{"formula": "Sr4Rh2Au2CN", "sg": "I4/mmm", "xc": "hybrid DFT (HSE06)", "calculated bandgap [eV]": 0.00}
{"formula": "LaRuSi2", "sg": "P21/m", "case": "(010) surface, 8.2 Å film", "xc": "HISS+SOC", "work function [eV]": 3.71}
{"formula": "orthorhombic intermetallic Fe3Ir", "sg": "Pmmn, #59", "xc": "optB88-vdW", "magnetic moment per atom [μ_B/atom]": 0.00}
{"formula": "KLiCu2Br4", "sg": "I222", "xc": "PBEsol+D3(BJ)", "electron band mass [m₀]": 0.52}
{"formula": "trigonal intermetallic YGa3Al2(10-10) surface", "sg": "P-3m1, #164", "case": "7.8 Å slab", "xc": "HSE12", "calculated bandgap [eV]": 0.00}
{"formula": "ScAl3As4S16", "sg": "I-4", "xc": "PET-OMat-S (machine-learned potential)", "maximum zone-centre vibrational frequency of the computational cell [cm^-1]": 457.0}
{"formula": "orthorhombic ordered GaSe0.75S0.25", "sg": "Pmc21, #26", "case": "sheet, 2 ML", "xc": "r2SCAN-L", "remark": "doubtful", "E_vac − E_VBM [eV]": 5.80}
{"formula": "orthorhombic intermetallic BaCo2Ga5", "sg": "Immm, #71", "xc": "DFT (PBEsol)", "electronic density of states near the Fermi level (within about 0.2 eV) [states/eV per atom]": 0.576, "G_H [GPa]": 42.69, "VRH-averaged elastic modulus E [GPa]": 105.0, "ν (Hill average)": 0.229, "polycrystalline longitudinal sound velocity [km s⁻¹]": 4.167, "transverse elastic wave velocity in the polycrystal [km s⁻¹]": 2.470}
{"formula": "InB4Sb5", "sg": "Imm2", "xc": "DFT (PBEsol)", "volume per atom [Å3/atom]": 20.3}
{"formula": "Ti4NbMo3C4", "sg": "R3m", "case": "neutral H interstitial, 24-atom cell", "xc": "hybrid DFT (HSE06)", "electronic density of states near the Fermi level (within about 0.4 eV) [states/eV per atom]": 0.540}
{"formula": "rhombohedral intermetallic Nb3Mo4", "sg": "R-3, #148", "case": "point defect Ta_Nb, 1 out of 12", "xc": "PET-OMat-S (machine-learned potential)", "substitutional energy [eV]": -0.17}
{"formula": "tetragonal intermetallic Ba8Mg", "sg": "I4/mmm, #139", "xc": "rev-vdW-DF2", "electronic density of states near the Fermi level (within about 0.4 eV) [states/eV per atom]": 1.509}